Computed values

At the transition-state theory on PBEsol with r2SCAN+rVV10's prefactor level, a single Cu adatom on Cu(100) with Ni in a quarter of its top layer (remark: not checked against measurements; the added element's arrangement is assumed; the prefactor is assumed, and may be tenfold off) shows a Γ$_{ex}$ per path for adatom exchange with a surface atom at 25 °C of 0.0070 s⁻¹, a Γ$_{ex}$ per path for adatom exchange with a surface atom at 100 °C of 6.4 s⁻¹, a Γ$_{ex}$ per path for adatom exchange with a surface atom at 250 °C of 15000 s⁻¹ and a Γ$_{ex}$ per path for adatom exchange with a surface atom at 400 °C of 1.1e+06 s⁻¹.

At the transition-state theory on PBEsol level, a single Mo adatom on Ru(0001) with Ge in a quarter of its top layer (remark: not checked against measurements; the added element's arrangement is assumed; the prefactor is assumed, and may be tenfold off) shows a Γ$_{ex}$ per path for adatom exchange with a surface atom at 25 °C of 6.1e-06 s⁻¹, a Γ$_{ex}$ per path for adatom exchange with a surface atom at 100 °C of 0.022 s⁻¹, a Γ$_{ex}$ per path for adatom exchange with a surface atom at 250 °C of 250 s⁻¹ and a Γ$_{ex}$ per path for adatom exchange with a surface atom at 400 °C of 43000 s⁻¹.